Computed values

ordered Ti₀.₅Zr₀.₅O₂ [C2/m, #12], +1.5% axial strain in the [001] direction by r2SCAN meta-GGA -> strong optical absorption onset E_onset at 10 μm⁻¹ 3.859 eV, reflectance at 589 nm 15.38 %, refractive index at a wavelength of 589 nm 2.290, extinction coefficient k at 589 nm 0.000, refractive index at a wavelength of 193 nm 2.303, extinction coefficient k at 193 nm 1.129; vs lab value: Ti0.5Zr0.5O2 (Pbcn): refractive index 2.2 (film, at 500 nm)